DFT results

iron chromium vanadium oxide FeCrV$_{2}$O$_{8}$ in Pmma / r²SCAN+U / largest atomic moment: 4.00 μB / magnetisation: 0.00 T / lead of parallel spins over the best other order: -17 meV per magnetic atom
Ni8H in P-3m1 / r2SCAN / largest atomic moment: 0.81 μB / magnetisation: 0.00 T / size of the spin polarisation at Fermi level: 0.0 % / lead of parallel spins over the best other order: -5 meV per magnetic atom
GdHTe in P63/mmc / r2SCAN / largest atomic moment: 6.91 μB / magnetisation: 0.00 T / lead of parallel spins over the best other order: -10 meV per magnetic atom
BaMnGa in P4/nmm / r2SCAN (remark: the magnetic order is undecided) / largest atomic moment: 4.05 μB / magnetisation: 0.00 T / size of the spin polarisation at Fermi level: 0.0 % / lead of parallel spins over the best other order: -3 meV per magnetic atom
europium tungsten boride EuW$_{2}$B$_{6}$ in Immm / PBE / largest atomic moment: 6.48 μB / magnetisation: 0.78 T / size of the spin polarisation at Fermi level: 24 % / lead of parallel spins over the best other order: 11 meV per magnetic atom
CeCI in C2/m / r²SCAN+rVV10 / largest atomic moment: 0.76 μB / magnetisation: 0.00 T / lead of parallel spins over the best other order: -22 meV per magnetic atom
copper bismuthate (Bi$_{2}$CuO$_{4}$) in Pnnm / r2SCAN / largest atomic moment: 0.62 μB / magnetisation: 0.00 T / lead of parallel spins over the best other order: -8 meV per magnetic atom; vs expt.: Bi2CuO4 (P4/ncc): ordered moment = 0.63 μB (for Cu, very low temperature)
lanthanum iron arsenide LaFeAs$_{2}$ in P4/nmm / r2SCAN / largest atomic moment: 3.06 μB / magnetisation: 0.43 T / size of the spin polarisation at Fermi level: 36 % / lead of parallel spins over the best other order: 2 meV per magnetic atom